Within hybrid DFT (HSE06), a Br vacancy in monoclinic RbAuBr4 (rubidium tetrabromoaurate) [P21/c, no. 14] (on the 4e position, fractional coordinates 0.46, 0.7, 0.33) is found to have a transition level above valence band (+1/0) of 0.85 eV, a transition level below conduction band (+1/0) of 1.59 eV, a transition level above valence band (0/-1) of 2.19 eV and a transition level below conduction band (0/-1) of 0.25 eV.

An Al dopant on a Zn site in cubic ZnTe (zinc telluride) [F-43m, no. 216] was studied in hybrid DFT (HSE06) (remark: further charges may be stable), where its transition level above valence band (+1/-1) equals 2.26 eV and its transition level below conduction band (+1/-1) equals 0.06 eV.

Within r2SCAN+rVV10 with HSE06 band edges, an As vacancy in tetragonal CdAs2 (cadmium diarsenide) [I4122, no. 98] is found to have a transition level above valence band (+1/0) of 0.92 eV and a transition level below conduction band (+1/0) of 0.01 eV.

A Sr dopant on an Ag site in triclinic AgZn3InS5 [P1, no. 1] (Wyckoff site 1a, x = 0.5, y = 0.52, z = 0.6) was studied in hybrid DFT (HSE06) (remark: further charges may be stable), where its transition level above valence band (+1/0) equals 2.37 eV and its transition level below conduction band (+1/0) equals 0.03 eV.

Cl on O's site in BaMg(CO3)2 [R-3c] was studied in r2SCAN with HSE06 band edges (remark: further charges may be stable), where its transition level above valence band (+1/0) equals 3.49 eV, its transition level below conduction band (+1/0) equals 2.78 eV, its transition level above valence band (0/-1) equals 3.50 eV and its transition level below conduction band (0/-1) equals 2.77 eV.

A Li dopant on a Mg site in trigonal SrMg2N2 [P-3m1, no. 164] was studied in hybrid DFT (HSE06) (remark: further charges may be stable), where its transition level above valence band (0/-1) equals 0.38 eV and its transition level below conduction band (0/-1) equals 2.53 eV.

A Si vacancy in olivine-type Mg2SiS4 [Pnma, no. 62] was studied in r2SCAN with HSE06 band edges (remark: further charges may be stable), where its transition level above valence band (+2/+1) equals 1.28 eV, its transition level below conduction band (+2/+1) equals 2.74 eV, its transition level above valence band (+1/0) equals 1.62 eV, its transition level below conduction band (+1/0) equals 2.41 eV, its transition level above valence band (-3/-4) equals 3.12 eV and its transition level below conduction band (-3/-4) equals 0.90 eV.

Within DFT (r2SCAN), a complex of an O vacancy and a C dopant on an Al site in sapphire (aluminum oxide) (remark: C_Al–v_O(-1) can rearrange into a lower defect; C_Al–v_O can rearrange into a lower defect) is found to have a transition level above valence band (+1/-1) of 3.66 eV.